DFT results

TiVO4 (I-4m2), +2% biaxial strain in the (110) plane
functional: DFT-PBEsol
lattice constant a: 3.742 Å
lattice constant c: 9.550 Å
density: 4.046 g/cm³
mean distance to the nearest neighbour: 1.916 Å
shortest distance from V to its first shell of neighbours: 1.908 Å
longest distance from V to its first shell of neighbours: 1.939 Å

HfWTi2O8 (Imm2), -0.8% uniaxial deformation along [010]
functional: DFT-r2SCAN
lattice constant a: 6.585 Å
lattice constant b: 6.623 Å
lattice constant c: 6.147 Å
density: 7.261 g/cm³
mean distance to the nearest neighbour: 1.977 Å
shortest distance from Ti to its first shell of neighbours: 1.967 Å